## ZnInGaO4 (R3m), Mg on In's site, ordered model, charge -1, no free-carrier scattering, 1e20 defects/cm³
r2SCAN + T-matrix and Boltzmann transport results
remark: this method missed its lab check on dopants that give free carriers; the defect's scattering is probably a little low; the real, disordered material conducts heat much less well
mean defect scattering rate of 0.5 THz phonons: 0.015 ns⁻¹
mean defect scattering rate of 1 THz phonons: 0.22 ns⁻¹
mean defect scattering rate of 1.5 THz phonons: 1.0 ns⁻¹
mean defect scattering rate of 2 THz phonons: 2.3 ns⁻¹
mean defect scattering rate of 3 THz phonons: 25 ns⁻¹
mean defect scattering rate of 4 THz phonons: 39 ns⁻¹